First-principles data

CHGNet 0.3.0 (machine-learned potential) run on ordered Zr0.5Ti0.5O2 [I-4m2], under uniaxial strain of +3% in the [001] direction finished: V/N = 13.4 Å³ per atom